Simulation summary

1. FeMgSc2 in P4/mmm: r2SCAN+SOC average DOS within approximately ±0.2 eV of the Fermi level 0.333 states/eV per atom
2. ScCrS3 in R-3, Lu substituting for Sc, 1 in 6: PBEsol+DMFT largest long-lived d-shell local moment in the paramagnetic state 3.100 μB, largest instantaneous d-shell magnetic moment 3.311 μB
3. Mg2Sr3 in P4/mmm, neutral vacant strontium site (Va(Sr)) (site 1 of 4), supercell of 40 atoms: PBEsol average DOS within approximately ±0.4 eV of the Fermi level 1.038 states/eV per atom
4. Ca2MgRh3, thin (10-10)-oriented layer, ~10 Å thick, indexed on the ordered crystal's axes, outermost Ca replaced by La: HISS average DOS within approximately ±0.2 eV of the Fermi level 0.404 states/eV per atom
5. CuSSc2(001) surface in Cmcm, 11.2 Å thick film: HSE06 E_vac − E_F 3.16 eV
6. Ba3Ca2Sr(110) surface in P4/mmm, 13.2 Å thick film: WC E_surf 0.59 J/m^2
7. Au3Pd2Sn2 in C2/m: WC average DOS within approximately ±0.2 eV of the Fermi level 0.281 states/eV per atom
8. HfNbRh6 in P-6m2, ruthenium-on-rhodium substitution (Ru(Rh)) (site 2 of 2), 1 of 18 replaced: r²SCAN substitution energy 0.66 eV
9. CaYRhGa in Amm2, (010) surface, 6.0 Å film: HSE06 E_vac − E_F 3.43 eV
10. GeNiPt5Si2(010) surface in Amm2, 5.8 Å thick film: r²SCAN average nearest-neighbor distance ⟨d_NN⟩ 2.334 Å, film thickness (nucleus to nucleus) 4.151 Å, shortest nearest-neighbor distance 2.282 Å
11. LaLu2O7Ta in Cmcm: r²SCAN computed largest energy gap near the Fermi level 3.987 eV, computed HOMO-LUMO energy gap ΔE_HL 3.987 eV
12. Fe4Sn6Y, thin (001)-oriented layer, ~9 Å thick, indexed on the ordered crystal's axes, outermost Sn replaced by Si: HSE06 computed bandgap 0.00 eV
13. IInTe in C2/m, neutral tellurium-on-iodine antisite defect (Te(I)), 36-atom host supercell, chemical potentials taken from the elemental phases: r2SCAN+D3(BJ)-ATM (remark: doubtful: it includes the strain energy of another functional's geometry) formation energy E_f 1.83 eV
14. FePt8, (100) film, about 8 Å thick ({110} on the underlying cubic axes), with Ag for the outermost Pt: PBEsol+DMFT largest long-lived d-shell local moment in the paramagnetic state 2.923 μB, largest instantaneous d-shell magnetic moment 3.047 μB
15. CuMg4Ni(101) surface in P4/mcc, 8.0 Å thick film: r2SCAN+rVV10 E_vac − E_F 3.80 eV
16. Sr4HfO6 in R-3c, neutral Sr vacancy (8-fold site), 44-atom cell: r²SCAN total magnetization of the cell 2 μB, largest on-site spin moment 0.483 μB
17. orthorhombic PtSi in Pnma, scandium-on-platinum substitution (Sc(Pt)), 1 of 16 replaced: PBEsol substitution energy 0.55 eV
18. rocksalt CTa in Fm-3m, chromium-on-tantalum substitution (Cr(Ta)), 1 of 16 replaced: PBEsol (remark: doubtful) total magnetization of the cell 1.372 μB
19. Ti2V2CrC5 in R3m, neutral V-on-Cr antisite, 40-atom cell: PBEsol mean outward NN displacement Δr around the defect 0.015 Å, maximum change in position of a host atom 0.121 Å
20. AgNiO4Pt in Imma, neutral vacant silver site (Va(Ag)), supercell of 28 atoms: r²SCAN average DOS within approximately ±0.4 eV of the Fermi level 0.284 states/eV per atom, spin polarization near E_F 58.70 %, total magnetization of the cell 3 μB, largest on-site spin moment 0.969 μB
21. AuCuGaSc(110) surface in F-43m, 6.7 Å thick film: r²SCAN average DOS within approximately ±0.2 eV of the Fermi level 0.459 states/eV per atom
22. Ge5S2SeTe2 in Cm: WC computed bandgap 0.00 eV
23. As2GaIn2Sb in P-3m1: HSE06 average DOS within approximately ±0.4 eV of the Fermi level 0.383 states/eV per atom
24. Ti5ZnSb2 in I4/mcm: LDA average DOS within approximately ±0.4 eV of the Fermi level 1.068 states/eV per atom
25. Ti3Ni2Si4 in C2/m: HSE06 computed bandgap 0.00 eV
26. Ag2S4SiZn in Fmm2: r²SCAN strong-absorption edge at α = 10 × 10⁴ cm⁻¹ 3.370 eV, reflectivity R(λ = 589 nm) 20.52 %, index of refraction n for 589 nm light 2.652, k (589 nm) 0.094, index of refraction n for 193 nm light 2.336, k (193 nm) 1.413
27. H₆HfK₂ in P6̄2m, rubidium-for-potassium substitution, with 25% rubidium: mBEEF computed largest energy gap near the Fermi level 4.318 eV, computed HOMO-LUMO energy gap ΔE_HL 4.318 eV
28. HfZr2Ti2N5 in I4mm, neutral Ti-on-Zr antisite (site 2 of 2), 50-atom cell, from the pure elements: PET-OMAD-S (machine-learned potential) formation energy E_f 0.01 eV
29. H5La2 in I41/amd: r²SCAN lattice constant a 5.589 Å, cell length c 11.34 Å
30. ordered Sc0.5In0.5N in Pmmm, neutral vacant indium site (Va(In)) (site 1 of 2), supercell of 24 atoms: r2SCAN-L (remark: doubtful: the moment doesn't fit the electron count, so bands are partly filled on this k-mesh) total magnetization of the cell 2.716 μB, largest on-site spin moment 0.379 μB
31. stannite-type Cu2GeS4Zn, rhenium-on-zinc substitution (Re(Zn)), 1 of 5 replaced: MS0 largest on-site spin moment 0.219 μB
32. CaPd2GeSi in I4mm, (100) surface, 8.4 Å film: HSEsol+SOC average DOS within approximately ±0.2 eV of the Fermi level 0.432 states/eV per atom